First-principles data

According to HSE06 on r2SCAN geometries, a Ga atom (bonded to 4 O; 3.23 Å from the defect) at interstitial H (charge -1; as H on metal; nearest metals In at 1.9 Å, In at 2.0 Å, Zn at 2.2 Å, Ga at 3.2 Å and Zn at 3.3 Å) in amorphous InGaZnO4 of low density (5.53 g/cm³) (remark: such values missed their lab check; a learned potential made the glass; usually not the lowest form at this charge) has a C_Q(⁷¹Ga) of -10.8 MHz.